* Mg3CdF8 (Pm-3m, cubic): PBE static dielectric constant ε0 13
* ScInAl2O6 (R3), -1% biaxial strain in the (11-20) plane: RPBE average volume per atom 10 Å³/atom
* AlGaBi2 (P4/mmm): PET-OMAD-S (machine-learned potential) average volume per atom 25 Å³/atom
* GeSi3 (P-4m2, tetragonal), (100) in-plane biaxial strain of +1.2%: GFN1-xTB (tight binding) E_strained − E_unstrained 3.206 meV per atom, avg. in-plane stress (+ = tension) 1.868 GPa
* rutile GeO2 (P4_2/mnm, tetragonal): rigid-ion Morse (force field) (remark: without LO-TO splitting) highest Γ-point phonon frequency 975 1/cm; vs experimental value: highest zone-centre phonon = 870 cm⁻¹ (rutile, single crystal, B2g, Raman)
* CsAu3O2 (P-3m1, trigonal), (10-10) in-plane biaxial strain of -1.5%: HSE06@PBE theoretical Eg^dir 2.864 eV
* Y2TaNbO8 (C2, monoclinic), -1.5% [010] uniaxial strain: r²SCAN largest Ta–ligand distance in the first coordination shell 1.939 Å, average lateral strain 0.303 %
* Gd2Ag2Ge3 (P2_1/m, monoclinic): PBE+U average volume per atom 21 Å³/atom
* rock-salt CaS (Fm-3m): GW (G₀W₀@PBE) theoretical Eg^dir 5.184 eV; vs experimental value: smallest direct gap = 5.34 eV (NaCl structure, 2 K, at X)
* Ti2SeS (Pmm2, orthorhombic), (010) in-plane biaxial strain of +1.2%: GFN1-xTB (tight binding) average volume per atom 17 Å³/atom
* YVAl6 (Cmcm), Amm2 order with 100% unlike pairs: PBE (remark: doubtful: it includes the strain energy of another functional's geometry) energy relative to the ordered I4mm structure 53.14 meV per atom
* CrS2O6 (P21/c): r²SCAN net magnetization 0.2 Bohr magnetons per atom
* Ba2SrV2O7 (I4/mmm): PBE+U net magnetization 0.0 Bohr magnetons per atom
* M'-YTaO4, (001) in-plane biaxial strain of +1.6%: PBE E_strained − E_unstrained 3.902 meV per atom, avg. in-plane stress (+ = tension) 3.227 GPa
* Ni3Cu2Al5 (P4/mmm, tetragonal), +1.5% [110] uniaxial strain: PBE lattice parameter a 2.933 Å, lattice parameter c 14.70 Å, mass density 5.753 g/cm3, ⟨dNN⟩ 2.511 Å, shortest Cu nearest-neighbour distance 2.578 Å, largest Cu–ligand distance in the first coordination shell 2.960 Å
* YTaBr7Cl (P1, triclinic), (100) in-plane biaxial strain of -1.2%: PET-OMat-S+D3(BJ) (machine-learned potential) average volume per atom 32 Å³/atom
* BaLaGaO4 (I4mm, tetragonal), +1.5% [001] uniaxial strain: PBE static dielectric constant ε0 50
* Na9Ga4 (Cmcm, orthorhombic), pressurized to 1 GPa: PBEsol theoretical VBM–CBM gap 0.0 eV
* Ge2SbInTe5 (P3m1, trigonal), P3m1 configuration, 10% heteroatomic pairs: r²SCAN theoretical VBM–CBM gap 0.0 eV
* VSn4S9Se (P3m1, trigonal), (0001) in-plane biaxial strain of +2.4%: PBEsol theoretical VBM–CBM gap 0.0 eV
* Ba2AgAuAs2 (P-6m2, hexagonal): MACE-MPA-0 (machine-learned potential) elastic stiffness constant C44 26.10 GPa, νH 0.240, polycrystalline longitudinal sound velocity 3.516 km s⁻¹, transverse sound velocity vt of the polycrystalline aggregate 2.055 km s⁻¹, θD from elastic constants 222.9 K
* CuNi2O4 (Fd-3m): PBEsol mass density 6.167 g/cm3, ⟨dNN⟩ 1.921 Å, lattice parameter a 8.081 Å, ⟨d⟩ from the Ni site to its 6 NNs 1.918 Å
* Ga3AlN4 (Cm), -1% biaxial strain in the (001) plane: GFN1-xTB (tight binding) E_strained − E_unstrained 1.417 meV per atom, avg. in-plane stress (+ = tension) -1.784 GPa
* CoPdSi2 (P21), +1% biaxial strain in the (001) plane: PBE average volume per atom 13 Å³/atom
* PdPt3Ge2Si2 (Pm, monoclinic): PBE near-Fermi-level density of states (DOS, window half-width ≈ 0.2 eV) 0.254 states/eV per atom
* BaLaFe4O7 (P6_3mc, hexagonal): PBE+U average volume per atom 16 Å³/atom
* CdZnSe2 (P3m1, trigonal): LDA average volume per atom 25 Å³/atom
* Pt2NiGe2 (Amm2, orthorhombic), -0.5% [100] uniaxial strain: PBE near-Fermi-level density of states (DOS, window half-width ≈ 0.2 eV) 0.433 states/eV per atom, E_strained − E_unstrained 0.095 meV per atom, applied uniaxial stress (σ > 0 for tension) -0.558 GPa
* Ti3Hf3N8 (Imm2, orthorhombic): PBE electron band mass 0.40 m0
* HfZrO4 (Pmmn, orthorhombic): PBEsol average volume per atom 11 Å³/atom
* Pb2TiTaO6 (P4/mmm, tetragonal): MACE-MPA-0 (machine-learned potential) average volume per atom 13 Å³/atom
* Fe3Co10Pt (P3m1, trigonal), +2% (0001) biaxial strain, out-of-plane dimension fixed: PBEsol net magnetization 1.7 Bohr magnetons per atom